Computed values

α-Al2O3 (R-3c), interstitial Al, net spin 1 μB at charge +2 and 0 μB at charge +1
functional: HSE06
remark: one charge is never the lowest (negative U)
generalized coordinate change ΔQ, charge states +2/+1: 1.84 amu^½ Å
maximum atomic displacement between charge states +2 and +1: 0.21 angstrom

GaN, layered hexagonal, buckling suppressed by constraint, cation-site dopants Li (4.17%) and P (4.17%), zero external stress, random alloy modelled by one Ga<sub>44</sub>Li<sub>2</sub>P<sub>2</sub>N<sub>48</sub> SQS
functional: PBEsol
remark: not checked against measurements
a-axis lattice constant: 3.291 angstrom
lattice parameter c: 4.702 angstrom

a-SiO<sub>2</sub> (4.1 OH/nm²), band of the rock of CH3 bonded to C (2 modes per cell) at the reacting site after the step O-H* + SiMe3(NEt2) → O-SiMe2(NEt2)* + CH4, cell area 1.5 nm²
functional: rev-vdW-DF2
remark: such values missed their lab check in r2SCAN+rVV10; one small patch, and a learned potential made the glass; the product may have lower forms
intensity-weighted band center in the harmonic approximation: 1074 cm-1

bare monoclinic HfO2(-111), Cl atom (bonded to Ta, and to Hf of the surface; one of 2 alike) of intact adsorbed TaCl5, coverage 0.76 per nm²
functional: r2SCAN+rVV10
bond length d(Cl-Ta): 2.50 angstrom
r(Cl_ads–Hf_surf): 2.68 angstrom
vertical position with respect to the top non-H surface atom prior to adsorption: 1.5 angstrom

SiO2 on GaN(1-100), Si atom (bonded to 4 O at 1.60 to 1.75 Å; 2.7 Å from the defect's centre; 2.7 Å into the amorphous SiO2 from the interface) at an O vacancy (charge +2; 4.3 Å into the amorphous SiO2 from the interface) in a stack
functional: PBEsol ΔSCF on HSE06 geometries
remark: atoms' shifts narrowly missed their lab check; one small model of the interface; the frozen core made Si's shifts 12% too large in test molecules
E<sub>B</sub> − ⟨E<sub>B</sub>⟩ for Si 2p (average taken inside the amorphous SiO<sub>2</sub> without the defect): 1.44 eV
initial-state (IS) core-level shift ΔE<sub>IS</sub> of Si 2p, with the mean binding energy inside the defect-free amorphous SiO<sub>2</sub> taken as zero: 1.77 eV
final-state contribution to the Si 2p core-level shift relative to the mean line inside defect-free amorphous SiO<sub>2</sub>: -0.33 eV

Mn at the coincidence interface of Ir(111) with Ta-terminated WC-type TaN(0001), one solute atom per 1.02 nm², matched at 16:13 surface cells, rotated by 13.9°, TaN strained by 2.7% and 2.7%
functional: PBEsol
remark: the same calculation in r2SCAN missed its lab check; an idealized interface, with no sites tried inside the TaN; the conductor would break within itself first
free-surface minus interface segregation energy per solute atom (Rice-Wang, negative = embrittling), with the solute on the TaN fracture surface: 1.22 eV

gaseous ScH(OiPr)2, name: hydridodiisopropoxoscandium
functional: binary-encounter-Bethe (BEB) theory on G0W0 levels//ωB97X-D3(BJ)
remark: not checked against measurements
total electron ionization (EI) cross-section maximum: 25.4 Å²
peak position of the electron-impact ionization cross section: 76 eV

the reaction AlCl* → Al* + Cl* on Al/Rh-terminated RhAl(110) precovered with 5.9 Cl per nm², 1.01 nm² cell
functional: rev-vdW-DF2
remark: this method missed its lab check on clean surfaces' barriers; only an estimate, as no saddle converged
transition-state energy relative to that on the clean surface, both referenced to the gas phase: 1.05 eV

clean θ-TaN(0001) (Ta-terminated), ordered monolayer of the amine C8H19N (R-NH2 → RNH2*, R = octyl), molecules packed at 4.48 per nm², 1 to a cell
functional: optB88-vdW on rev-vdW-DF2 geometries
remark: this kind of calculation missed its lab check; such changes were mostly too negative; noisy by about 0.05 eV
WF shift vs. uncoated substrate: -2.85 eV

Ru(0001)-p(2×2)-O (θ = 1/4, hcp sites), O atom (bonded to H and P; donating an H bond to O; one of 2 alike) of intact adsorbed BuPO3H2, coverage = 0.57/nm2
functional: RPBE ΔSCF on r2SCAN+rVV10 geometries
remark: not checked against measurements
core-level O 1s binding-energy shift (relative to O bonded to H and P in gaseous BuPO3H2, after adding the adsorbate-free surface's work function): -1.57 eV

W<sub>2</sub>C (P-31m), solute Cd atoms, chemical-potential range limited by precipitation of the pure elements or by vacancies forming spontaneously, without other compounds as competing phases
functional: r2SCAN
remark: not checked against measurements
equilibrium E<sub>a</sub> for interstitial diffusion from the ground-state site, W-rich: 5.97 eV
equilibrium E<sub>a</sub> for interstitial diffusion from the ground-state site, C-rich: 6.01 eV

Ni(tmeda)Cl2* + AlCl3* -> Ni(tmeda)Cl* + AlCl4* on the Al-terminated (100) surface of NiAl, tmeda: tetramethylethylenediamine
functional: RPBE//rev-vdW-DF2
E<sub>a</sub> relative to separately adsorbed reactants: 0.43 eV

CHCCCO adsorbed on the Ir(100) surface
functional: r2SCAN+rVV10//rev-vdW-DF2
remark: the same calculation in rev-vdW-DF2 missed its lab check
ΔE<sub>form</sub> with CH<sub>4</sub>, H<sub>2</sub>O and H<sub>2</sub> gases as the energy reference: 5.37 eV

amorphous oxide with a metal composition of In:Ga:Zn = 1:4:1, In atom (bonded to 5 O and 1 H; to 6 O without the defect; 2.00 Å from the defect) at an O vacancy holding one H (charge -1; as H on metal; the missing O was bonded to 1 In, 1 Ga and 2 Zn; nearest metals Zn at 1.9 Å, Zn at 2.0 Å, Ga at 2.2 Å, In at 2.2 Å and Ga at 3.4 Å)
functional: r2SCAN
remark: such values missed their lab check, which had only other elements; a learned potential made the glass; metals trap two of the electrons, and in HSE06 such forms are almost never as stable as charge +1; includes a lasting rearrangement of the glass
¹¹⁵In quadrupolar coupling constant C_Q: 247 MHz
quadrupole asymmetry parameter η: 0.84

amorphous ternary oxide containing gallium and zinc in a mole ratio of 2 to 1, O atom (of a hydroxyl; neighbours Zn at 2.02 Å (which has 4 O), Zn at 2.11 Å (5 O), Ga at 2.23 Å (4 O); H at 0.967 Å; 0.97 Å from the defect) at interstitial H (charge -1; as a hydroxyl; nearest metals Ga at 2.5 Å, Zn at 2.5 Å, Zn at 2.5 Å, Ga at 3.0 Å and Ga at 3.0 Å)
functional: r2SCAN ΔSCF
remark: a learned potential made the glass; metals trap two of the electrons; includes a lasting rearrangement of the glass; without the cell's charged background, about 0.2 eV higher per unit of positive charge
O 1s core-level binding energy shift relative to the O average in the defect-free film: 0.41 eV

Ge, pair made of the vacancy and a F interstitial defect, at the measured lattice, charge -3, atom: Ge with 4 Ge at 2.47 to 3.07 Å and 1 F at 2.67 Å, 2.0 Å from the defect
functional: PBEsol ΔSCF on r2SCAN geometries
remark: such values missed their lab check; one k-point can split like atoms by about 0.3 eV
E<sub>B</sub>(Ge 2p) − E<sub>B</sub>(Ge 2p, perfect crystal): -1.13 eV

gaseous MnCpF, name: (cyclopentadienyl)fluoromanganese
functional: CCSD(T)//ωB97X-D3(BJ)
remark: not checked against measurements; a ground state's spin is unsure; the ion may have a lower form
adiabatic EA: 0.28 eV
vertical photodetachment energy of the anion: 1.52 eV

bixbyite In<sub>2</sub>O<sub>3</sub>, Ag-on-In substitution, indium site having 6 oxygen neighbours, mean distance 2.18 Å, excess of spin-up over spin-down worth 0 μB at charge +2 and 1 μB at charge +1
functional: HISS
remark: a lower electronic state was found; from an extrapolated curve; such barriers missed their lab check, and real ones can be far lower
electron capture barrier E<sub>b</sub> (classical, CCD, initial charge state q = +2): 1.00 eV

InGaZnO<sub>4</sub> in a low-density amorphous state at 5.24 g/cm³, O atom (bonded to 2 In and 1 Ga; 2.96 Å from the defect) at an O vacancy with one H 2.6 Å away (charge -1; as H on metal; the missing O was bonded to 2 In and 2 Zn; the metals nearest to the vacant site are In at 1.6 Å, In at 2.0 Å, Zn at 2.2 Å, Zn at 2.3 Å and Ga at 3.4 Å)
functional: HSE06 on r2SCAN geometries
remark: such values missed their lab check; a learned potential made the glass; metals trap two of the electrons, and in HSE06 such forms are almost never as stable as charge +1
¹⁷O quadrupolar coupling constant C_Q: 5.07 MHz

oxygen interstitial near the heterointerface of an amorphous HfO<sub>2</sub> film on amorphous Al<sub>2</sub>O<sub>3</sub>, layer: amorphous HfO<sub>2</sub>, distance from interface 1: 5.8 Å, bonded atoms: 3 Hf + 1 O (charge +2), 4 Hf (charge -2)
functional: HSE06
remark: one site in one model; includes a wider rearrangement of the stack; the defect moves or rebonds away from this site; not converged with the cell's size; its depth differs with its charge; this method missed its lab check
effective correlation energy U (negative for negative-U behavior), charge state 0: 0.88 eV
effective correlation energy U (negative for negative-U behavior), charge state -1: -0.83 eV

adsorbate-free W(110), surface W atom (bonded to 10 W, and to Ta of the adsorbate; 0.1 Å below the adsorbate-free surface's top heavy atom) beside intact adsorbed TaCl5, coverage = 0.88/nm2
functional: r2SCAN+rVV10
remark: partly dissociated, with a bond stretched by over 18%; at best metastable, as a reacted form is lower
minimum bond distance r<sub>min</sub>(W–W): 2.64 angstrom
upper end of the W–W bond-length range: 3.19 angstrom
W–Ta bond length to the adsorbate: 2.58 angstrom

Rh (Fm-3m), brittle cleavage along a (111) sheet of P solutes occupying Rh lattice sites, P areal density 4.0 nm⁻², i.e. 1 per 4 in-plane primitive cells, uncharged cell, interlayer spacing 2.19 Å at the cut
functional: r2SCAN
unrelaxed separation energy at an opening displacement of 0.25 Å: 0.385 J/m^2
unrelaxed separation energy at an opening displacement of 0.45 Å: 0.951 J/m^2
unrelaxed separation energy at an opening displacement of 0.65 Å: 1.529 J/m^2
unrelaxed separation energy at an opening displacement of 0.9 Å: 2.157 J/m^2
unrelaxed separation energy at an opening displacement of 1.4 Å: 3.022 J/m^2
unrelaxed separation energy at an opening displacement of 2.2 Å: 3.635 J/m^2

hydroxylated anatase TiO<sub>2</sub>(001) with 4.7×10¹⁴ cm⁻² terminal OH groups, reaction O-H* + SiH3(NiPr2) → O-SiH3* + HNiPr2 (first ligand exchange), 1.28 nm² surface cell
functional: r2SCAN+rVV10
remark: the saddle covers only a later part of the step
ΔE<sub>ZPE</sub> for the forward barrier, measured from the beginning of the path: 0.05 eV
zero-point vibrational energy (ZPVE) correction to the TS energy, relative to the separated reactants: 0.10 eV

lone Hf adatom at a square-microfaceted A step on Co(0001)
functional: r2SCAN+rVV10
remark: this method missed its lab check on metal adatoms
step-foot adsorption energy, E<sub>ads</sub> = E(slab+atom) − E(slab) − E(atom): -7.002 eV

β-Ga<sub>2</sub>O<sub>3</sub>, pair made of a Ti-on-Ga substitution and a Zn-on-Ga substitution, charge +1, spin 1/2, on the Ga site with 4 O at a mean 1.84 Å and the Ga site with 6 O at a mean 2.00 Å, about C1 symmetry, nucleus: Ga with 4 O at 1.82 to 1.87 Å, 3.24 Å from the atom with the most spin
functional: HSE06
site spin magnetisation (Voronoi-cell integration): -0.003 electrons
integrated s spin density inside the atomic PAW sphere: -0.001 electrons
atomic p spin population ρ<sub>p</sub> (PAW sphere): -0.003 electrons
d contribution to the site's PAW-sphere spin magnetisation: 0.001 electrons

hydroxylated wurtzite ZnO(10-10), with 3.0 terminal OH, 3.0 bridging OH and 3.0 H2O per nm², C atom (in C2H5Zn; bonded to 3 H and C) of the adsorbed product of the step O-H* + ZnEt2 → O-ZnEt* + C2H6, coverage 0.75 per nm²
functional: PBEsol ΔSCF on r2SCAN+rVV10 geometries
remark: not checked against measurements; the product may have lower forms
C 1s binding energy shift vs. C bonded to 3 H and C in gas-phase DEZ: -1.03 eV

gaseous HfCl4, name: hafnium tetrachloride
functional: G0W0@ωB97X-D3(BJ)//ωB97X-D3(BJ)
remark: not checked against measurements
ionization energy of occupied level 1, counted from the highest, degenerate levels grouped: 12.2 eV
ionization energy of occupied level 2, counted from the highest, degenerate levels grouped: 12.9 eV
ionization energy of occupied level 3, counted from the highest, degenerate levels grouped: 13.3 eV
ionization energy of occupied level 4, counted from the highest, degenerate levels grouped: 13.6 eV
ionization energy of occupied level 5, counted from the highest, degenerate levels grouped: 14.4 eV
ionization energy of occupied level 6, counted from the highest, degenerate levels grouped: 25.1 eV

amorphous ternary oxide containing indium and zinc in a mole ratio of 1 to 2, Zn atom (with a share of the trapped electrons; neighbours O at 1.95, 2.01 and 2.05 Å; nearest metal In at 2.56 Å; 4.64 Å from the defect) at interstitial H (charge -1; as a hydroxyl; nearest metals Zn at 2.5 Å, Zn at 2.7 Å, In at 2.8 Å, Zn at 2.8 Å and In at 3.1 Å)
functional: r2SCAN
remark: a learned potential made the glass; it may ionize in a larger cell; metals trap two of the electrons, and in HSE06 such forms are almost never as stable as charge +1; includes a lasting rearrangement of the glass
defect-induced increase in the s-electron population of the atom's sphere: 0.08

monoclinic ZrO2 (P21/c), Tc on Zr's site, charge 0, spin 3/2, about C1 symmetry, nucleus: Tc with 6 O at 1.94 to 2.16 Å, part of the defect and with the most spin
functional: PBEsol on HSE06 geometries
site spin magnetisation (Voronoi-cell integration): 2.263 electrons

adsorbate-free Al(111), C atom (in C6H18N3Sn; bonded to 3 H and N; one of 6 alike) of reacted Sn(NMe2)4 (split into C6H18N3Sn (on Al) and C2H6N (on Al)), coverage = 0.91/nm2
functional: r2SCAN+rVV10
remark: other products may be lower
minimum C–H bond length: 1.09 angstrom
max. C-H bond distance: 1.10 angstrom
bond length d(C-N): 1.46 angstrom
vertical position with respect to the top non-H surface atom prior to adsorption: 3.1 angstrom

TaSi<sub>2</sub> (P6<sub>2</sub>22), K-on-Ta substitution, chemical-potential range limited by precipitation of the pure elements or by vacancies forming spontaneously, without other compounds as competing phases
functional: RPBE on r2SCAN geometries
remark: not checked against measurements
solution energy of K under Ta-rich conditions, relative to bulk K: 6.83 eV
solution energy of K under Si-rich conditions, relative to bulk K: 5.49 eV

Hf(cyclo[C(CH2)CHCHCHCH])(CH3O)(MeCp)(CH3) adsorbed on Hf/N-terminated HfN(100)
functional: r2SCAN+rVV10//rev-vdW-DF2
remark: the same calculation in rev-vdW-DF2 missed its lab check; an adsorbate's ring lies on the surface, and has nearly left its metal
formation energy (reference phases: Hf(s), CH<sub>4</sub>(g), H<sub>2</sub>O(g), H<sub>2</sub>(g)): 8.96 eV